TiC on 2.8 nm HfO2 and 0.4 nm SiO2, cap plane with 3 Ta, oxygen plane with 3 vacant, contact plane with 4 vacant
functional: PBEsol interface line-up with HSE06 oxide band edges
effective work function: 4.69 eV